According to PBEsol on HSE06 geometries, a vacancy of O in rutile TiO2 in P42/mnm (charge +1, spin 1/2, about Cs symmetry, nucleus: Ti with 6 O at 1.99 to 2.05 Å, with the most spin) (remark: hardly checked against measurements for such a metal; the defect's images may have set the spin's place; much of the isotropic part may be the PAW potential's error; its structure isn't quite that of the measured centre; the orbital term is left out, and may be large) has a ⁴⁷Ti Fermi contact term a<sub>iso</sub> of 13.4 MHz.